Simulation summary

Calculations on solid Ru(C5F5)(C5H5) (C5F5 has SMILES Fc1c(F)c(F)[c-](F)c1F) (molecular crystal, P21/m symmetry, primitive-cell Z = 2, hypothetical structure with the Fe analogue as template) with rev-vdW-DF2 (remark: this method missed its lab check on differences between like compounds; melting and decomposition are ignored; this method overstates metal-organics' vapor pressures, on average over tenfold; this functional's sublimation energies depend on the pseudopotentials) yield a log10 of the vapor pressure in Pa (0 °C) of -0.4, a log10 of the vapor pressure in Pa (25 °C) of 0.9, a log10 of the vapor pressure in Pa (50 °C) of 2.0, a log10 of the vapor pressure in Pa (100 °C) of 3.6 and a sublimation temperature at a vapor pressure of 1 Torr of 327 K.
With LDA, we obtain for Sc-doped wurtzite GaN with Sc on 50% of cation sites (cell relaxed to zero stress, single Ga24Sc24N48 SQS, all units switched together via the layered hexagonal phase) a spontaneous polarization (half the charge switched along c) of 99.6 μC/cm².